When Pm-3m Pd3Sn(110) on Fm-3m CrN(100) is calculated with r²SCAN+rVV10, the shortest interfacial contact distance is 2.12 Å and the potential step due to the interface dipole is 0.61 eV.
We ran r²SCAN with HSE06 band edges on GaN (000-1) with a RuO2 overlayer (remark: this method failed its lab check) and found that its Φ_Bn is 1.79 eV and its Φ_Bp is 1.36 eV.
When the 2D heterostructure WSi2N4/SbI3 is calculated with r²SCAN+rVV10, the areal binding energy is 13.85 meV Å⁻², the interlayer distance is 3.536 Å and the interface dipole barrier is -0.056 eV.
When bilayer Lu2CCl2 is calculated with r²SCAN+rVV10 (remark: this method failed a lab check: normal stiffness), the interlayer normal stiffness is 49.6 GPa/nm.
We ran r²SCAN+rVV10 on Cu (111) deposited on Zr-terminated Zr2SnC (0001) and found that its interfacial cleavage energy is 3.89 J m-2, its min(W_sep, 2γ_metal) is 3.71 J m-2, its contact angle (CA) is 0 degrees and its interfacial distance is 2.38 Å.
When Lu3Si5 on Si(111) is calculated with r2SCAN meta-GGA, the interface energy per unit area is 0.31 J m-2.
When Ge (100) on top of SrTiN2 (001) is calculated with r²SCAN+rVV10, the work of separation (WoS) is 1.83 J m-2, the shortest interfacial contact distance is 2.01 Å and the potential step due to the interface dipole is 3.47 eV.
When the ZnS1−xTex (x = 0.3125)/GaAs heterojunction, coherently strained to (110)-oriented GaAs is calculated with HSE06 with spin–orbit coupling (remark: this method failed a lab check: barrier for electrons), the conduction band discontinuity ΔE_c (positive if higher in GaAs) is -0.083 eV.